Calculated properties

| Crystal | Case | Method | Remark | Smallest bond length between Cl of the adsorbate and Co of the surface [Å] | Maximum Cl-Si bond length within the adsorbate [Å] | Internal Si-H bond length of the adsorbate [Å] |
|---|---|---|---|---|---|---|
| SiHCl3 on the Co-precovered (20.5 atoms nm⁻²), Co/Si-terminated CoSi(100) surface | 1.17 nm² cell | rev-vdW-DF2 | it may split as it lands | 2.42 | 2.08 | 1.48 |